Simulation summary

rev-vdW-DF2 gives the band of the rock of CH3 bonded to N (mixed with the antisymmetric N-C stretch of CH3 bonded to N; the 2nd highest in wavenumber of 3 such; 8 modes per cell) at the reacting site before the step O-Mo(NMe2)3* → O-MoH(NMe2)2* + MeN=CH2 (earlier: Mo(NMe2)4 binds at O-H and loses NMe2 as HNMe2) on hydroxylated (101) face of α-cristobalite SiO2 with 4.9 OH nm⁻² present as single silanols (1.6 nm² cell) (remark: such values missed their lab check in r2SCAN+rVV10) an intensity-weighted mean harmonic frequency of 1030 cm-1.